| Crystal | System | Theory | Remark | Energy of the saddle point relative to the starting site, without zero-point energy [eV] |
|---|---|---|---|---|
| near-surface diffusion of F deeper into Co/Si-terminated CoSi(100) | F coverage 5.1 nm⁻² (4 per cell), least strongly bound atom, lowest-energy subsurface site at depth ≤ 2.15 Å → lowest-energy site at depth 2.15–4.3 Å, others stay on the surface | RPBE on rescaled rev-vdW-DF2 geometries | not checked against measurements; the saddle leads to a state with a displaced host atom; not the effective barrier, as the route passes a lower minimum that would trap the atom | 1.31 |
| outward O diffusion at the Ru/Si-terminated (110) facet of CsCl-type RuSi | the most weakly bound atom of an adsorbed layer of 5.5 O atoms/nm² (4 per cell), with the others left on the surface, from its most stable site 2.15 to 4.3 Å deep to that on the surface | RPBE on rescaled rev-vdW-DF2 geometries | not checked against measurements; the layer reconstructs the surface, and other reconstructions may be lower; not the effective barrier, as the route passes a lower minimum that would trap the atom | 0.40 |
| O diffusing outward at the Ni-terminated δ-phase Ni2Si(100) surface | axes b < a < c, weakest-bound atom of a 9.6 O atoms/nm² adlayer (5 per cell), rest left on the surface, from its most stable site within 2.15 Å below the surface to its most stable surface site | r2SCAN+rVV10 on rescaled rev-vdW-DF2 geometries | not checked against measurements; a host atom moved far off its site; metastable, as a structure with a displaced host atom lies lower; magnetic, but relaxed without spin; the highest saddle may be that of a move along the surface; the saddle leads to a state with another adatom moved; not the effective barrier, as the route passes a lower minimum that would trap the atom | 0.04 |
| inward hopping of C at the W (100) facet | C areal density 1.2 nm⁻², from the energetically preferred site in the top 2.15 Å to that 2.15–4.3 Å below the surface | BEEF-vdW on rescaled rev-vdW-DF2 geometries | not checked against measurements; not the effective barrier, as the route passes a lower minimum that would trap the atom | 2.67 |
| inward migration of F at the N-terminated (10-11) surface of ε-TaN | F areal density 1.2 nm⁻², from the energetically preferred site in the top 2.15 Å to that 2.15–4.3 Å below the surface | r2SCAN+rVV10 on rescaled rev-vdW-DF2 geometries | not checked against measurements; metastable, as a structure with a displaced host atom lies lower; the saddle leads to a state with a displaced host atom; not the effective barrier, as the route passes a lower minimum that would trap the atom | 2.56 |
| inward migration of S at the NiSi2(111) surface with Si termination | S areal density 2.0 nm⁻², from the energetically preferred site in the top 2.58 Å to that 2.58–5.16 Å below the surface | RPBE on rescaled rev-vdW-DF2 geometries | not checked against measurements; a host atom moved far off its site; metastable, as a structure with a displaced host atom lies lower; a whole plane shifted sideways, so it may depend on the slab's size; not the effective barrier, as the route passes a lower minimum that would trap the atom | 0.87 |
| near-surface diffusion of N deeper into Al/Ru-terminated RuAl(110) | N coverage 5.3 nm⁻² (4 per cell), least strongly bound atom, lowest-energy subsurface site at depth ≤ 2.15 Å → lowest-energy site at depth 2.15–4.3 Å, others stay on the surface | RPBE on rescaled rev-vdW-DF2 geometries | not checked against measurements; not the effective barrier, as the route passes a lower minimum that would trap the atom | 1.80 |